Computed values

At the r2SCAN+rVV10 level, a (11-20)-oriented surface of CdIn<sub>4</sub>SSb<sub>4</sub> (R3m, #160) (top layer CdIn4SSb4, then CdIn4SSb4) shows a directionally averaged tensile surface stress of 0.4 N/m. At the HSE06 hybrid DFT level, Al on Ge's site next to F on O's site in rutile GeO2 (P42/mnm) (remark: shallow levels aren't counted) shows an only stable defect charge of 0 e. According to r2SCAN meta-GGA, a (112)-oriented surface of ordered Cd<sub>0.5</sub>Zn<sub>0.5</sub>S (P-4m2, #115) (top layer S, then CdZn, from the bulk band edges) has an E<sub>vac</sub> − E<sub>VBM</sub> of 6.24 eV. At the r2SCAN+rVV10 level, ClCuTe<sub>2</sub> (P2<sub>1</sub>/c, #14) shows a formation enthalpy of -0.37 eV per atom. At the r2SCAN meta-GGA level, a neutral missing Ta atom in S<sub>2</sub>SnTa (P6<sub>3</sub>/mmc, #194) (μ_Ta at the Ta-rich limit) shows an unrelaxed E<sub>form</sub> of 4.91 eV and a change in net magnetic moment of 0.0 μB. According to r2SCAN meta-GGA, a neutral missing Cu atom in CuLa<sub>3</sub>O<sub>6</sub> (P2/m, #10) (μ_Cu at the Cu-rich limit) has an unrelaxed E<sub>form</sub> of 6.10 eV and a change in net magnetic moment of 1 μB. At the r2SCAN meta-GGA level, Ta3VO8 (Cm) shows a shortest Ta–O distance of 1.79 Å and a shortest V–O distance of 1.95 Å. At the r2SCAN+rVV10 level, NbPd2Te3 (P21/m) shows a bulk layer spacing d of 6.85 Å and a closest interlayer contact distance of 3.69 Å. According to r2SCAN+rVV10 with HSE06 band edges, C4H5AgN2 (P21/c) has an n-type doping limit below the CBM of 1.61 eV. At the r2SCAN meta-GGA level, a (010)-oriented surface of PrRhSi<sub>2</sub> (Cmcm, #63) (top layer Si, then Pr) shows a displacement of surface silicon atoms away from the middle of the slab of -0.15 Å. At the r2SCAN+rVV10 level, ILiSrTe (R-3m, #166) shows an exfoliation energy (E<sub>exf</sub>) of 10.4 meV/Å^2, an E<sub>exf</sub> of 25 meV atom⁻¹ and a monolayer ionization potential of 6.33 eV. According to r2SCAN with HSE06 band edges, Sm on Mg's site in Mg2GeO4 (Imma) (site 4e at 0 0.25 0.64) has a N<sub>unpaired</sub> (excluding 4f, q = +1) of 0.00, a N<sub>unpaired</sub> (excluding 4f, q = 0) of 1 and a N<sub>unpaired</sub> (excluding 4f, q = -1) of 0.00. According to r2SCAN with HSE06 band edges, Al replacing Mg in AsMg<sub>2</sub>P<sub>3</sub>Si<sub>2</sub> (C2, #5) (growth conditions most conducive to defect formation) has a formation energy (E<sub>F</sub> = E<sub>g</sub>/2) of 0.23 eV. At the r2SCAN meta-GGA level, a (010)-oriented surface of RbH<sub>2</sub>PO<sub>3</sub> (rubidium dihydrogen phosphite) (P2<sub>1</sub>/c, #14) (top layer H (out of H<sub>2</sub>O), then Rb (out of RbO), half a plane of P<sub>2</sub>O<sub>2</sub>, O (out of RbO), 2 H, O, HO (out of H<sub>2</sub>O) and O) shows a directionally averaged tensile surface stress of 0.0 N/m. According to r2SCAN with HSE06 band edges, Tm replacing Zn in F<sub>2</sub>O<sub>3</sub>WZn (Cmcm, #63) (remark: further charges may be stable) has a N<sub>unpaired</sub> (excluding 4f, q = +1) of 0.00 and a N<sub>unpaired</sub> (excluding 4f, q = 0) of 1. According to r2SCAN+rVV10 with HSE06 band edges, a missing O atom in stibioclaudetite (AsO<sub>3</sub>Sb) (Wyckoff position 4e (0.14, 0.21, 0.57), at the chemical potential limit most favorable to the defect) (remark: further charges may be stable) has a defect formation energy of the +2 charge state for E<sub>F</sub> at the valence band edge of -2.07 eV, a defect formation energy of the +1 charge state for E<sub>F</sub> at the valence band edge of -0.30 eV, a defect formation energy of the 0 charge state for E<sub>F</sub> at the valence band edge of 1.09 eV, a defect formation energy of the -1 charge state for E<sub>F</sub> at the valence band edge of 5.17 eV and a defect formation energy of the -2 charge state for E<sub>F</sub> at the valence band edge of 8.44 eV. According to r2SCAN meta-GGA, a (103)-oriented surface of Cu<sub>2</sub>MgS<sub>4</sub>Si (I-42m, #121) (top layer S, then Si, from the bulk band edges) has an E<sub>vac</sub> − E<sub>VBM</sub> of 5.48 eV. At the r2SCAN+rVV10 with HSE06 band edges level, the Li interstitial in hexagonal boron nitride (growth conditions most conducive to defect formation) (remark: further charges may be stable; The perfect crystal gains by a distortion that a defect or a carrier set off in another calculation, so it is probably unstable at 0 K, and these numbers are for the undistorted form) shows a formation energy (E<sub>F</sub> = E<sub>g</sub>/2) of 0.03 eV. At the r2SCAN with HSE06 band edges level, a missing H atom in B<sub>5</sub>Ca<sub>3</sub>ClH<sub>2</sub>Na<sub>2</sub>O<sub>18</sub>S<sub>2</sub> (C2/c, #15) shows a ZPL position for electron capture by a center of charge 0 of 4.95 eV, a relaxation energy E<sub>rel</sub> (electron capture, initial charge 0) of 1.74 eV, an average vibrational quantum for electron capture by a centre of charge 0 of 95 meV, a lower-bound estimate of the Huang–Rhys parameter S for electron trapping in charge state 0 of 18.4, a classical CC-diagram barrier to nonradiative electron trapping by a defect of charge 0 of 1.48 eV and a photoluminescence peak energy for radiative recombination of a conduction-band electron with the defect in charge state 0 of 3.21 eV. At the r2SCAN meta-GGA level, a (110)-oriented surface of C<sub>12</sub>La<sub>21</sub>Mn<sub>8</sub>Sb<sub>7</sub> (Fm-3m, #225) (top layer 2 Sb, then 2 La and 4 La) shows a directionally averaged tensile surface stress of 0.8 N/m. According to HSE06 hybrid DFT, a missing O atom in O<sub>4</sub>PbZr (I4<sub>1</sub>/a, #88) (remark: further charges may be stable) has a charge-state transition level (2+/0) referenced to the VBM of 2.05 eV and a charge-state transition level (2+/0) under the CBM of 0.92 eV. At the r2SCAN with HSE06 band edges level, a Se antisite on the Si site in La<sub>4</sub>O<sub>7</sub>Se<sub>3</sub>Si<sub>2</sub> (I4<sub>1</sub>/amd, #141) shows a charge-state transition level (0/2−) referenced to the VBM of 1.16 eV, a charge-state transition level (0/2−) under the CBM of 2.17 eV, a charge-state transition level (2−/4−) referenced to the VBM of 1.94 eV and a charge-state transition level (2−/4−) under the CBM of 1.40 eV. According to r2SCAN meta-GGA, a (010)-oriented surface of Ca<sub>3</sub>OSi (Pnma, #62) (top layer half a plane of Ca, then CaSi, from the bulk band edges) (remark: The ionisation energy lies outside the usual range, so it may be wrong) has an electron affinity χ of 1.71 eV. According to r2SCAN with HSE06 band edges, the H interstitial in Ba<sub>4</sub>N<sub>4</sub>Ti (P-1, #2) has a charge-state transition level (+/−) referenced to the VBM of 1.05 eV and a charge-state transition level (+/−) under the CBM of 0.62 eV. According to r2SCAN meta-GGA, a (101)-oriented surface of AlY<sub>2</sub> (Pnma, #62) (top layer Al, then Y and 2 Y) has a surface energy of 1.20 J/m2. According to r2SCAN meta-GGA, a (100)-oriented surface of half-Heusler DyPtSb (top layer DySb, then Pt, from the bulk band edges) (remark: 4f levels left out) has an electron affinity χ of 3.04 eV. According to HSE06 hybrid DFT, Fe replacing Hf in β-hafnium molybdate (remark: further charges may be stable) has a charge-state transition level (2+/−) referenced to the VBM of 0.46 eV, a charge-state transition level (2+/−) under the CBM of 3.92 eV, a charge-state transition level (−/2−) referenced to the VBM of 3.51 eV and a charge-state transition level (−/2−) under the CBM of 0.86 eV. At the r2SCAN meta-GGA level, a (011)-oriented surface of Nb<sub>2</sub>O<sub>11</sub>Te<sub>3</sub> (P2<sub>1</sub>2<sub>1</sub>2, #18) (top layer O (out of TeO<sub>2</sub>), then O, O, Te, O, TeO (out of TeO<sub>2</sub>) and O) shows a displacement of surface oxygen atoms away from the middle of the slab of 0.74 Å. According to r2SCAN meta-GGA, a (21-30)-oriented surface of Ni<sub>20</sub>P<sub>13</sub>Y<sub>6</sub> (P-6, #174) (top layer Y, then Ni, Y and P) has a work function Φ of 3.20 eV. According to r2SCAN+rVV10, InTe2Se (P21/m) has a bulk layer spacing d of 12.59 Å and a closest interlayer contact distance of 3.76 Å. At the r2SCAN+rVV10 level, the (001) surface of InSb2S4Cl (C2/m) (ending in S over In, from the bulk band edges) shows an E<sub>vac</sub> − E<sub>VBM</sub> of 6.32 eV. According to r2SCAN with HSE06 band edges, an O antisite on the Sb site in LaOSbZn (P4/nmm, #129) has a charge-state transition level (0/−) referenced to the VBM of 0.01 eV and a charge-state transition level (0/−) under the CBM of 0.57 eV.